With RPBE-D3//r2SCAN+rVV10, we obtain for AlCl3 on unterminated Ge(111)-(2×2) adatom/rest-atom surface (intact molecule, surface coverage 0.60 nm^-2) (remark: the same calculation in r2SCAN+rVV10 missed its lab check; counts from the monomer, though the vapour can be largely dimers) an adsorption energy (negative if bound) of -1.49 eV.